Calculations on the SnS-type GeS monolayer (at -2% strain along the armchair axis with the other axis held, uniform polarization reversal at fixed lattice, s is the path length over all atoms) with r²SCAN+rVV10 (remark: not checked against measurements) yield an E_rel at s = 0.2 Å (reference: s = 0) of 86.8 meV per 4-atom cell, an E_rel at s = 0.41 Å (reference: s = 0) of 354.6 meV per 4-atom cell, an E_rel at s = 0.64 Å (reference: s = 0) of 525.1 meV per 4-atom cell, an E_rel at s = 1.02 Å (reference: s = 0) of 284.4 meV per 4-atom cell and an E_rel at s = 1.35 Å (reference: s = 0) of 244.3 meV per 4-atom cell.